Computed values

Crystal  Space group  System  Method  Remark  N–N interatomic distance (most energetically favourable geometry identified) [angstrom]
NiSi (nickel silicide)  #62  pair of off-center substitutional N atoms on Ni sites, MnP type structure, 96-site supercell  DFT (r2SCAN)  the two sharing one site, which wasn't tried, may be lower  2.60